DFT results

amorphous SiO2 with 4.1 OH per nm², reaction O-H* + Ru(EtCp)(dmpd) → O-Ru(EtCp)* + Hdmpd (Ru(EtCp)(dmpd) = (2,4-dimethylpentadienyl)(ethylcyclopentadienyl)ruthenium) at a full inhibitor layer of butylphosphonic acid (bound by BuPO3H2 + OH* → PC4H10O3* + H2O; 3.4 per nm²), less one molecule per cell,, 1.45 nm² cell by r2SCAN+rVV10 (remark: an unconfirmed saddle; one patch of a glass that a learned potential made; the slab has a lower form) -> Bader charge of the reacting O atom at the transition state -1.56 e, Bader charge of the reacting H atom at the transition state 0.03 e, Bader charge of the reacting Ru atom at the transition state 0.83 e, Bader charge of the reacting C atom at the transition state 0.02 e
amorphous Al2O3 with 7.2 OH per nm², reaction [C4H9O3P]H* + MoF6 → [C4H9O3P]MoF5* + HF at a full inhibitor layer of butylphosphonic acid (bound by BuPO3H2 + OH* → PC4H10O3* + H2O; 5.4 per nm²), 1.11 nm² cell by r2SCAN+rVV10 (remark: one patch of a glass that a learned potential made; the reference layer relaxed to a lower form; the slab has a lower form) -> Bader charge of the reacting O atom at the transition state -1.34 e, Bader charge of the reacting H atom at the transition state 0.70 e, Bader charge of the reacting Mo atom at the transition state 3.14 e, Bader charge of the reacting F atom at the transition state -0.69 e
amorphous HfO$_2$ film surface with an areal OH density of 6.7/nm², reaction C6H11* + H2 → C6H12 + H* at a full inhibitor layer of 3-hexyne (bound by hexyne + H* → C6H11*; 2.5 per nm²), 1.19 nm² cell by r2SCAN+rVV10 (remark: one patch of a glass that a learned potential made) -> Bader charge of the reacting O atom at the transition state -1.23 e, Bader charge of the reacting C atom at the transition state 0.39 e